First-principles data

[DFT (PBEsol)] monoclinic ZnCa2NSb (#11), (100)-plane biaxial strain: +1%, cell clamped out of plane: energy relative to the unstrained structure = 1.589 meV/atom, ⟨σ∥⟩ (tension positive) = 1.261 GPa
[rigid-ion Morse (force field)] monoclinic AlLiSiGeO6 (#3), +0.5% isotropic strain within the (010) plane: energy relative to the unstrained structure = 0.242 meV/atom, ⟨σ∥⟩ (tension positive) = 0.550 GPa
[PET-OMAD-S (machine-learned potential)] Hf4Pt2In5 (P2/m), -2.25% biaxial strain in the (001) plane, other dimensions held: energy relative to the unstrained structure = 11.32 meV/atom, ⟨σ∥⟩ (tension positive) = -4.471 GPa
[PET-OMat-S (machine-learned potential)] monoclinic ordered Mg0.5Hg0.5S (#8), -2% isotropic strain within the (001) plane: energy relative to the unstrained structure = 3.923 meV/atom, ⟨σ∥⟩ (tension positive) = -1.286 GPa
[r2SCAN meta-GGA] zinc-blende mercury(II) selenide, +2.4% [110]/[001] shear strain: energy relative to the unstrained structure = 1.082 meV/atom, τ_shear = 0.500 GPa
[r2SCAN meta-GGA] PbCd2ZnSe4 (Cm), +1.6% biaxial strain in the (010) plane: energy relative to the unstrained structure = 2.938 meV/atom, ⟨σ∥⟩ (tension positive) = 1.094 GPa
[DFT (PBEsol)] CsY5S8 (C2/m), -1.2% biaxial strain in the (001) plane: energy relative to the unstrained structure = 2.509 meV/atom, ⟨σ∥⟩ (tension positive) = -1.222 GPa
[DFT-LDA] tetragonal ordered Rb0.5K0.5Br0.5I0.5 (#123), +0.8% isotropic strain within the (110) plane: energy relative to the unstrained structure = 0.677 meV/atom, ⟨σ∥⟩ (tension positive) = 0.337 GPa